- GaN, complex formed by lithium substituting for gallium and indium substituting for gallium, charge 0, spin 1, about C1 symmetry, nucleus: Ga with 4 N at 1.92 to 1.95 Å, 1.95 Å from the atom with the most spin: PBEsol on HSE06 geometries (remark: the isotropic part lacks core polarization) Fermi contact term for ⁶⁹Ga -34.6 MHz, axial hyperfine coupling constant b of ⁶⁹Ga (with A∥ = a + 2b) 1.04 MHz